Simulation summary

formula; space group; system; theory; result
SnSi4C3Ge2; Cm; neutral interstitial Ge, 30-atom cell; GGA-PBE; density of states within about 0.4 eV of the Fermi energy 0.190 states/eV per atom
NbMnSi; P-62m; Ga substituting for Si (next to 6 Mn and 3 Nb), 11.1% Ga; GGA-PBEsol; "density of states within about 0.4 eV of the Fermi energy 0.769 states/eV per atom; spin polarization near EF 13.62 %; total magnetic moment per cell 4.803 Bohr magnetons; maximum local spin moment 1.067 Bohr magnetons"
B2 RuAl; Pm-3m; -; r²SCAN; density of states within about 0.4 eV of the Fermi energy 0.702 states/eV per atom
orthorhombic palladium monogermanide; -; (010) slab, 7.1 Å film; GGA-PBE; density of states within about 0.4 eV of the Fermi energy 0.420 states/eV per atom